DFT results

[r2SCAN meta-GGA] intermetallic CaMgIr (No. 62), recoil-free γ-ray resonance absorption by iridium-193: quadrupolar splitting for Ir = -1.39 mm/s, V_zz(Ir) = -9.03 ×10²¹ V/m², η_Q(Ir) = 0.03